| Crystal | Symmetry | Case | Method | Remark | Formation enthalpy [eV atom⁻¹] |
|---|---|---|---|---|---|
| BeGeCTe | I2₁2₁2₁ | - | PBEsol | - | 0.43 |
| ZrHf2MoSi8 | C222 | - | PBE | - | -0.49 |
| Bi₂Se₃ | - | freestanding sheet | LDA | - | -0.27 |
| MoTa₂GeSi₅ | Cm | - | LDA | doubtful: it includes the strain energy of another functional's geometry | -0.46 |